DFT results

r2SCAN meta-GGA predicts that the (1-31) surface of CrZr15O7N17 in P1 has a specific surface energy of 1.36 J/m². r2SCAN meta-GGA gives the (010) surface of ZnUO4 (zinc uranate) in Cmmm, #65 a specific surface energy of 0.61 J/m². r2SCAN meta-GGA gives LiGaZrSn2Ta2O13 in C2221, #20 a depth of the in-gap state of the self-trapped hole of 1.80 eV and a STH binding energy of 0.53 eV. HSE06 hybrid DFT predicts that Lu3Cu5In2O10 in C2/m, #12 has a theoretical energy band gap of 2.84 eV.